{"formula": "monoclinic Ga₂O₃", "case": "Cd dopant on a Ga site, charge 0, spin 1/2, on the Ga site with 6 O at a mean 2.00 Å, about C1 symmetry, nucleus: Ga with 6 O at 1.94 to 2.03 Å, 2.02 Å from the atom with the most spin", "xc": "HSE06", "remark": "the isotropic part lacks core polarization", "isotropic ⁶⁹Ga hyperfine coupling a [MHz]": -45.3, "axial ⁶⁹Ga hyperfine coupling b (A∥ = a + 2b) [MHz]": 0.16}
{"formula": "wurtzite GaN", "sg": "P63mc", "case": "Cd on Ga's site next to Si on Ga's site, charge +1, spin 1/2, about C1 symmetry, nucleus: Ga with 4 N at 1.93 to 1.97 Å, 5.16 Å from the atom with the most spin", "xc": "PBEsol on HSE06 geometries", "remark": "the isotropic part lacks core polarization", "isotropic ⁶⁹Ga hyperfine coupling a [MHz]": -13.8, "axial ⁶⁹Ga hyperfine coupling b (A∥ = a + 2b) [MHz]": 2.81}